PBEsol gives La3Cu4Al3In [R3m] a V/N of 20.5 Å^3/atom. HSE06 gives Mg3SnSe4 [No. 121] a V/N of 29.0 Å^3/atom. r²SCAN predicts that Y4HfZrAs5P [No. 8] has a V/N of 22.5 Å^3/atom. r2SCAN+rVV10 gives ZrIrGa2 [No. 63] a V/N of 16.5 Å^3/atom. MACE-MPA-0 (machine-learned potential) gives RhPtAl2 [No. 123] a V/N of 14.1 Å^3/atom. HSE06 gives InAl3GaBP6 [Cm] a V/N of 19.6 Å^3/atom. PET-OMat-S (machine-learned potential) gives Ti4FeCoIn2 [No. 2] a V/N of 16.9 Å^3/atom. HSE06+D3 gives PH4I [P4/nmm] a V/N of 15.4 Å^3/atom.